{"formula": "intermetallic Sc₃Ir₂", "sg": "P3̄m1, trigonal", "xc": "r²SCAN", "bulk modulus B_0 [GPa]": 127}
{"formula": "intermetallic Pd₂Al", "sg": "Pnma, orthorhombic", "xc": "r²SCAN", "bulk modulus B_0 [GPa]": 175}
{"formula": "NaGdCoWO₆", "sg": "P2₁, monoclinic", "xc": "r2SCAN+U", "bulk modulus B_0 [GPa]": 143}
{"formula": "HfS2", "sg": "P21/m", "xc": "r²SCAN", "bulk modulus B_0 [GPa]": 86, "measured": "HfS2 (P-3m1): bulk modulus 31.9 GPa"}
{"formula": "intermetallic Zn₅Al₃", "sg": "Cmmm, orthorhombic", "xc": "r²SCAN", "bulk modulus B_0 [GPa]": 88}
{"formula": "AgN₃O₄", "sg": "Pbca, orthorhombic", "xc": "r²SCAN", "bulk modulus B_0 [GPa]": 22}
{"formula": "ordered CuIn₀.₅Al₀.₅Te₂", "sg": "I4̄2m, tetragonal", "xc": "r2SCAN+rVV10", "bulk modulus B_0 [GPa]": 56}
{"formula": "intermetallic BaSr₂Pt", "sg": "Cmcm, orthorhombic", "xc": "r2SCAN+rVV10", "bulk modulus B_0 [GPa]": 20}